Calculated properties

compound & symmetry & case & theory & remark & result \\
\hline
Hf-Pd-Ag compound Hf$_2$PdAg$_3$ & P4mm & - & HSE06 hybrid DFT & - & DOS within ~0.2 eV of E$_F$ 0.365 states/eV per atom \\
Ba-Cu-Sn compound BaCu$_2$Sn & R$\bar{3}$m & - & rev-vdW-DF2 & - & atomic volume 25.5 A^3/atom \\
AlB$_2$N$_3$ & I$\bar{4}$m2 & +0.75% (110) biaxial strain & PBEsol on HSE06 bands + spin-orbit coupling & - & isotropically averaged electron mobility μ$_e$ at 300 K 629.2 cm² V⁻¹ s⁻¹; electron mobility at 300 K averaged over directions in the strained plane 733.2 cm² V⁻¹ s⁻¹; electron mobility μ$_e$ normal to the strain plane at 300 K 421.0 cm² V⁻¹ s⁻¹; directionally averaged hole mobility at 300 K 98.92 cm² V⁻¹ s⁻¹; mean μ$_p$ within the strained plane at T = 300 K 92.87 cm² V⁻¹ s⁻¹; μ$_p$ normal to the strained plane at 300 K 111.0 cm² V⁻¹ s⁻¹ \\
V-Pt compound VPt & P4/mmm & - & DFT (PBEsol) & without LO-TO splitting & ω$_{max}$(Γ) 231 cm⁻¹ \\
lithium aluminum disulfide & R$\bar{3}$m & - & PET-MAD-S 1.6 (machine-learned potential) & - & G$_H$ 48.01 GPa; isotropic Young's modulus in the Voigt–Reuss–Hill (VRH) scheme 115.9 GPa; C$_{11}$ 169.1 GPa; C$_{12}$ 43.20 GPa; C$_{13}$ 20.20 GPa; C$_{33}$ 108.6 GPa \\
calcium magnesium oxide (Ca$_3$MgO) & Pm$\bar{3}$m & keeping the Ba$_3$MgO lattice & WC & - & DOS within ~0.2 eV of E$_F$ 0.600 states/eV per atom \\
Ca-La-In compound CaLaIn$_4$ & Imm2 & uniaxial strain ∥ [100]: -1% & PET-MAD-S 1.6 (machine-learned potential) & - & softest optical mode frequency at q = 0 (negative if unstable) 57.45 cm⁻¹ \\
magnesium cadmium sulfide (MgCd$_2$S$_3$) & I$\bar{4}$m2 & - & DFT (PBEsol) & - & G$_H$ 17.55 GPa; isotropic Young's modulus in the Voigt–Reuss–Hill (VRH) scheme 48.00 GPa; C$_{11}$ 90.71 GPa; C$_{12}$ 38.10 GPa; C$_{13}$ 53.78 GPa \\